Al2Ca3Si2 (space group Immm), electron carriers by HSE06 + SOC -> S (900 K, doping 1e+18 cm⁻³) -2 uV/K, S (900 K, doping 1e+19 cm⁻³) -2 uV/K, S (900 K, doping 1e+20 cm⁻³) -2 uV/K, S (900 K, doping 1e+21 cm⁻³) 0 uV/K
CdPo (space group F-43m) by r2SCAN+rVV10 -> average Cd vibrational frequency ω_av 92 1/cm, average Po vibrational frequency ω_av 76 1/cm